First-principles data

Ir4ZnAlB4 (space group C2/m) by vdW-DF2 (remark: doubtful: it includes the strain energy of another functional's geometry) => formation energy -0.25 eV/atom
Bi2Pd2Ba (space group P4/mmm) by LAK => formation energy -0.49 eV/atom
PbBaN2C2S2Cl2 (space group Pm) by PBEsol => formation energy -0.70 eV/atom
CoVO4 (space group Cmmm) by PBE (remark: doubtful: it includes the strain energy of another functional's geometry) => formation energy -1.66 eV/atom
ordered Rb0.5K0.5LaTe2 (space group C2/m) by PBE => formation energy -1.49 eV/atom
BaCaFe2O6 (space group P4/mmm), spins ferromagnetic by RPBE (remark: doubtful: it includes the strain energy of another functional's geometry) => formation energy -1.95 eV/atom
CuAgBr2 (space group P-4m2) by PET-OMat-S (machine-learned potential) (remark: doubtful: it includes the strain energy of another functional's geometry) => formation energy -0.31 eV/atom
BiLaCs (space group I4/mmm) by LAK (remark: doubtful: it includes the strain energy of another functional's geometry) => formation energy -0.66 eV/atom
MoHfSe4 (space group P2/m) by PET-OMAD-S (machine-learned potential) (remark: doubtful: it includes the strain energy of another functional's geometry) => formation energy -0.84 eV/atom
Co2PtGe6 (space group Immm) by PBE => formation energy -0.21 eV/atom
CrS2 (chromium disulfide) (space group R-3m) by LDA (remark: doubtful: it includes the strain energy of another functional's geometry) => formation energy -0.68 eV/atom
SnZrHfS6 (space group P3m1) by PBE+D3(BJ) => formation energy -1.29 eV/atom
Mg2Ba (space group P6_3/mmc) by r²SCAN+SOC (remark: doubtful: it includes the strain energy of another functional's geometry) => formation energy -0.07 eV/atom; vs measured: formation enthalpy = -6.4 kJ/mol, or -0.022 eV/atom (Laves phase)
Al4Se3S (space group P3m1) by PBE+rVV10L (remark: doubtful: it includes the strain energy of another functional's geometry) => formation energy -0.73 eV/atom
Al2GaPAs2 (space group I-4m2) by PET-OMAD-S (machine-learned potential) => formation energy -0.43 eV/atom
ReSeTe (space group P-6m2) by PBEsol (remark: doubtful: it includes the strain energy of another functional's geometry) => formation energy 0.05 eV/atom
PtHfSe2Te2 (space group P2/m) by PBEsol => formation energy -0.59 eV/atom
AlGaScN3 (space group P3m1) by PBEsol => formation energy -1.17 eV/atom
Al6CuRu (space group P-6m2) by PBEsol (remark: doubtful: it includes the strain energy of another functional's geometry) => formation energy -0.23 eV/atom
ordered PbZr0.5Ti0.5O3 (space group P4mm) by PBE (remark: doubtful: it includes the strain energy of another functional's geometry) => formation energy -2.35 eV/atom
TiAs (titanium monoarsenide) (space group Fm-3m) by MACE-MPA-0 (machine-learned potential) => formation energy -0.86 eV/atom; vs measured: TiAs (P63/mmc): formation enthalpy = -35.8 kcal/mol (298 K)
Mo3Si5C8 (space group P3m1) by PET-MAD-S 1.6 (machine-learned potential) => formation energy 0.09 eV/atom
YAlO3 (yttrium monoaluminate) (space group R3m) by LDA (remark: doubtful: it includes the strain energy of another functional's geometry) => formation energy -2.99 eV/atom; vs measured: YAlO3 (perovskite, Pnma): formation enthalpy = -1813.4 kJ/mol (298 K)
Ta4C3Si (space group P6_3/mmc) by PBEsol => formation energy -0.64 eV/atom